{"compound": "Cu2Ni", "space_group": "I4/mmm, No. 139", "system": "+0.8% biaxial strain in the (001) plane", "method": "MEAM (force field)", "average volume per atom [Å3/atom]": 11.6}
{"compound": "Ag2MgSc", "space_group": "Fm-3m, No. 225", "method": "DFT (LDA)", "average volume per atom [Å3/atom]": 17.7}
{"compound": "GaN4Sc2Y", "space_group": "P4/mmm, No. 123", "method": "DFT-PBE", "average volume per atom [Å3/atom]": 12.1}
{"compound": "KLaO6Ru2", "space_group": "P4/mmm, No. 123", "system": "+1.2% uniaxial strain along [001]", "method": "DFT-PBE", "average volume per atom [Å3/atom]": 12.4}